DFT results

CaLa2BiN [P4/mmm, no. 123] was studied in r2SCAN+rVV10, where its bandwidth of hyperbolic dispersion equals 0.00 eV and its ⟨ε2^inter⟩ (800–2500 nm) equals 15.

CaNi2Al9 [I41/amd, no. 141] was studied in r2SCAN, where its bandwidth of hyperbolic dispersion equals 0.00 eV and its ⟨ε2^inter⟩ (800–2500 nm) equals 75.